Calculated properties

When a (001)-oriented surface of orthorhombic Dy3Fe2Si3 (space group Cmcm, No. 63) (DySi termination above Dy and, on the other side, Dy termination above Fe) is calculated with r2SCAN, the average surface energy is 1.36 J/m² and the average isotropic surface stress (positive = tensile) is 1.0 N/m.